Computed values

Q: What does PBEsol with a finer k-mesh on r2SCAN+rVV10 geometries give for FE Hf0.5Zr0.5O2(111) (Pca2_1) between (111)-oriented rhodium plates with no voltage across them (6 cation planes thick, ordered alloy, fcc Rh strained to fit the film, abrupt single-domain model, polarization counted from cubic fluorite, with 1/2 O added and 1/2 H added for each outermost cation at its top interface, polarized away from the top interface) (remark: not checked against measurements; includes any change in the interface's reconstruction)?
A: The interfacial OH formation energy relative to the stoichiometric interface, with O2 and H2 at 0 K and no corrections is -2.40 eV per OH added.